Simulation summary

Crystal  Space group  System  Functional  Remark  Result
Sc2Pd3Sn2  R3m  (11-20) surface, 9.1 Å film  PBEsol  -  density of electronic states g(E) within roughly 0.2 eV on either side of the Fermi level 0.759 states/eV per atom
ZrIrGa2(001)  Cmcm  film thickness 12.8 Å  HSE06  doubtful  density of electronic states g(E) within roughly 0.2 eV on either side of the Fermi level 0.200 states/eV per atom
RhAuIn4(101)  P4/mmm  film thickness 7.4 Å  r²SCAN+SOC  doubtful  density of electronic states g(E) within roughly 0.2 eV on either side of the Fermi level 0.491 states/eV per atom
YAg2Al2  P4/nmm  (110) surface, 6.4 Å film  PBEsol  doubtful  density of electronic states g(E) within roughly 0.2 eV on either side of the Fermi level 0.677 states/eV per atom
Ba3Ag2Sn2(010)  C2/m  film thickness 4.9 Å  AM05  -  density of electronic states g(E) within roughly 0.2 eV on either side of the Fermi level 0.615 states/eV per atom
TaCo4Al3(100)  I4/mmm  film thickness 8.2 Å  HSE06  -  density of electronic states g(E) within roughly 0.2 eV on either side of the Fermi level 0.244 states/eV per atom; spin polarisation of the electronic states near the Fermi level 5.52 %; largest single-site spin moment (m_max) 1.554 μB
Pd2Te  -  (001) film, about 12 Å thick  HSE06  -  density of electronic states g(E) within roughly 0.2 eV on either side of the Fermi level 0.455 states/eV per atom
Hf2Ti4In2C(101)  I4/mmm  film thickness 9.8 Å  r²SCAN  -  density of electronic states g(E) within roughly 0.2 eV on either side of the Fermi level 1.135 states/eV per atom
ZrTiPd  I4mm  -  optPBE-vdW  -  density of electronic states g(E) within roughly 0.2 eV on either side of the Fermi level 0.852 states/eV per atom; avg. Fermi velocity vF 3.110 10⁵ m/s
HfZrB4  P6/mmm  -  r²SCAN+SOC  -  density of electronic states g(E) within roughly 0.2 eV on either side of the Fermi level 0.105 states/eV per atom
Ir2Ni3(10-11)  R-3m  film thickness 4.5 Å  PBEsol  -  density of electronic states g(E) within roughly 0.2 eV on either side of the Fermi level 1.993 states/eV per atom; spin polarisation of the electronic states near the Fermi level -30.38 %; largest single-site spin moment (m_max) 0.676 μB
Hf5N4  I4/m  (001) surface, 9.1 Å film  PBEsol  -  density of electronic states g(E) within roughly 0.2 eV on either side of the Fermi level 0.417 states/eV per atom